Formula, Space group, System, Theory, Remark, Volume [Å³/atom]
MnAcTeO6, "P-31m, No. 162", -, r2SCAN, not the ground state, 14.4
Ca2RhAlO6, C2/m, -, SevenNet-0 (machine-learned potential), -, 11.1
ordered InSe0.5S0.5, "P-6m2, No. 187", -1% biaxial strain in the (0001) plane, rev-vdW-DF2, -, 28.1
Au5Pt, P-62m, -, PBEsol, -, 16.7
C16H10ZnN4O2, P-1, -1.2% uniaxial strain along [100], rVV10, doubtful: the cell isn't fully relaxed, 9.8
ZnNiC4N4, "P42/mcm, No. 132", at 3 GPa, HSE06, -, 16.8
Cu2MgCl4, Aem2, at 1.5 GPa, r2SCAN, -, 21.0
RuSe4, C2/m, -, rev-vdW-DF2, -, 21.2